Computed values

Within vdW-DF-cx, NbZnI4 in C2/m is found to have an average DOS within approximately ±0.2 eV of the Fermi level of 0.733 states/eV per atom.
Within optPBE-vdW, SeTe in C2/m (-1% (001) biaxial strain) is found to have an average DOS within approximately ±0.2 eV of the Fermi level of 0.312 states/eV per atom, an average Fermi velocity of 7.502 10⁵ m/s, a strain energy E_s of 1.061 meV atom⁻¹ and a mean in-plane stress σ_∥ (positive = tensile) of -0.542 GPa.
Within r2SCAN-L, Pt5InGe in P4/mmm (-1.5% (001) biaxial strain) is found to have an average DOS within approximately ±0.2 eV of the Fermi level of 0.402 states/eV per atom.
W7Si in Fmmm was studied in r2SCAN meta-GGA, where its average DOS within approximately ±0.2 eV of the Fermi level equals 0.428 states/eV per atom.
Within HSE06 hybrid DFT, MnRu2Al3 in P4/mmm is found to have an average DOS within approximately ±0.2 eV of the Fermi level of 0.323 states/eV per atom, an electron spin polarization in an energy window around E_F of -45.44 % and a maximum site-projected spin moment of 4.004 μ_B.
Within rev-vdW-DF2, BaSn5 in P6/mmm (remark: doubtful) is found to have an average DOS within approximately ±0.2 eV of the Fermi level of 0.461 states/eV per atom.
Within r2SCAN-L, PdAu5In2 in Pmm2 is found to have an average DOS within approximately ±0.2 eV of the Fermi level of 0.311 states/eV per atom.
Within r2SCAN meta-GGA, V4CuNi3 in Fmm2 (+1.5% (001) biaxial strain) is found to have an average DOS within approximately ±0.2 eV of the Fermi level of 1.142 states/eV per atom and a mean in-plane stress σ_∥ (positive = tensile) of 5.248 GPa.
ZrNiSi in P-62m (using the ZrRuSi cell parameters) was studied in GGA-PBEsol, where its average DOS within approximately ±0.2 eV of the Fermi level equals 0.495 states/eV per atom.
orthorhombic Ti3Sn (-3% (001) biaxial strain) was studied in r2SCAN+D3(BJ), where its average DOS within approximately ±0.2 eV of the Fermi level equals 0.821 states/eV per atom, its strain energy E_s equals 28.13 meV atom⁻¹ and its mean in-plane stress σ_∥ (positive = tensile) equals -9.177 GPa.
Cu3Sb in Pm-3m was studied in HSE06 hybrid DFT, where its average DOS within approximately ±0.2 eV of the Fermi level equals 0.229 states/eV per atom and its average Fermi velocity equals 12.06 10⁵ m/s.
NbSiSe in P4/nmm (+0.8% (001) biaxial strain) was studied in SOGGA, where its average DOS within approximately ±0.2 eV of the Fermi level equals 0.453 states/eV per atom.
A15 V3Sn was studied in DFT-LDA, where its average DOS within approximately ±0.2 eV of the Fermi level equals 1.678 states/eV per atom.
YPd2 in Fd-3m was studied in r2SCAN meta-GGA (remark: doubtful: two programs disagree under PBEsol), where its average DOS within approximately ±0.2 eV of the Fermi level equals 0.451 states/eV per atom.
Within r2SCAN+D3(BJ), Sn2PSe2 in R-3m (ε_[11-20] = -0.8%, uniaxial) is found to have an average DOS within approximately ±0.2 eV of the Fermi level of 0.220 states/eV per atom, a strain energy E_s of 0.478 meV atom⁻¹ and a uniaxial stress σ (positive in tension) of -0.854 GPa.
Within LAK, SrRhIrGe2 in I-4m2 (+1.5% (110) biaxial strain) is found to have an average DOS within approximately ±0.2 eV of the Fermi level of 0.251 states/eV per atom, a strain energy E_s of 4.898 meV atom⁻¹ and a mean in-plane stress σ_∥ (positive = tensile) of 2.653 GPa.